HSE06 predicts that a pair made of a P atom occupying a Si lattice site and an As atom occupying a Si lattice site in alpha-quartz SiO2 (charge -1, spin 1/2, about C1 symmetry, nucleus: O with 2 Si at 1.61 to 1.64 Å, 3.19 Å from the atom with the most spin) (remark: this charge is never the stable one) has a l = 1 component of the spin population in the atom's PAW sphere of 0.014 electrons.
HSE06 gives Ni on Hf's site in monoclinic HfO2 (P21/c) (charge +2, spin 1, about C1 symmetry, nucleus: O with 3 Hf at 2.14 to 2.20 Å, 2.58 Å from the atom with the most spin) (remark: a lower, rearranged state exists) a l = 1 component of the spin population in the atom's PAW sphere of 0.638 electrons.
HSE06 gives a Fe atom occupying a Si lattice site in β-Si3N4 (charge -2, spin 2, about Cs symmetry, nucleus: N with 2 Si at 1.65 Å and 1 Fe at 1.95 Å, 1.95 Å from the atom with the most spin) a l = 1 component of the spin population in the atom's PAW sphere of 0.028 electrons.
HSE06 predicts that Au on Zn's site in wurtzite ZnO (P63mc) (charge +2, spin 1/2, about Cs symmetry, nucleus: O with 3 Zn at 1.95 to 2.06 Å and 1 Au at 2.01 Å, 3.48 Å from the atom with the most spin, mean of 2 alike) has a l = 1 component of the spin population in the atom's PAW sphere of 0.041 electrons.
HSE06 predicts that an Al vacancy defect in α-Al2O3 (charge +1, spin 1, about C1 symmetry, nucleus: O with 4 Al at 1.86 to 1.99 Å, 2.3 Å from the atom with the most spin) (remark: the state is in doubt) has a l = 1 component of the spin population in the atom's PAW sphere of 0.108 electrons.
HSE06 gives F on O's site in cubic Y2O3 (Ia-3) (charge 0, spin 1/2, about C1 symmetry, nucleus: O with 4 Y at 2.22 to 2.29 Å, 2.22 Å from the atom with the most spin) (remark: this charge is never the stable one) a l = 1 component of the spin population in the atom's PAW sphere of 0.010 electrons.
HSE06 gives H at an interstitial site in hexagonal La2O3 (charge 0, spin 1/2, about D3d symmetry, nucleus: O with 4 La at 2.35 to 2.44 Å and 1 H at 2.47 Å, 2.47 Å from the atom with the most spin, mean of 6 alike) (remark: this charge is never the stable one) a l = 1 component of the spin population in the atom's PAW sphere of 0.049 electrons.
HSE06 gives a La atom occupying a Hf lattice site in ordered Hf0.5Zr0.5O2 (No. 7) (polar orthorhombic phase, Hf and Zr in alternate (001) planes, charge +1, spin 1, about C1 symmetry, nucleus: O with 1 O at 2.08 Å, 1 Hf at 2.11 Å, 1 Zr at 2.12 Å and 1 La at 2.32 Å, 5.25 Å from the atom with the most spin) (remark: a lower, rearranged state exists; the defect's images may have set the spin's place) a l = 1 component of the spin population in the atom's PAW sphere of 0.464 electrons.